{"formula": "lithium oxide", "sg": "P4_2/mnm", "case": "+3% biaxial strain in the (001) plane", "xc": "DFT-HSE06", "calculated Eg^dir [eV]": 4.721}
{"formula": "In2Al2N3As", "sg": "C2", "xc": "HSE03", "calculated Eg^dir [eV]": 0.728}
{"formula": "SrPb3Se4", "sg": "Cmmm", "xc": "DD-RSH-CAM+SOC", "calculated Eg^dir [eV]": 0.436}
{"formula": "Na2ZnSiSe4", "sg": "I-4", "xc": "DFT-HSE06", "calculated Eg^dir [eV]": 3.288}
{"formula": "KBaSb", "sg": "P6_3/mmc", "xc": "MN15", "calculated Eg^dir [eV]": 1.464}
{"formula": "Ga4Al3As7", "sg": "R3m", "xc": "DFT (LDA)", "calculated Eg^dir [eV]": 0.681}
{"formula": "CsRbLi2ZrSe4", "sg": "P2", "xc": "DFT-HSE06", "calculated Eg^dir [eV]": 3.440}
{"formula": "ordered Sc0.5Al0.5N", "sg": "P3m1", "case": "-2.25% uniaxial strain along [11-20]", "xc": "evGW@r²SCAN", "calculated Eg^dir [eV]": 5.060}
{"formula": "β-copper aluminum oxide", "xc": "B1WC", "calculated Eg^dir [eV]": 2.006}
{"formula": "MoTiSe4", "sg": "P-6m2", "xc": "DFT-HSE06", "remark": "doubtful: the gap is so narrow that the bands may be crossed or inverted", "calculated Eg^dir [eV]": 1.344}
{"formula": "tetragonal scheelite bismuth vanadate", "case": "+2% biaxial strain in the (001) plane", "xc": "GW (G0W0 from PBEsol)", "calculated Eg^dir [eV]": 3.615}
{"formula": "löllingite (iron diarsenide)", "xc": "HSEsol", "remark": "doubtful: the k-points may have missed a band edge, or a crossing of bands", "calculated Eg^dir [eV]": 1.696}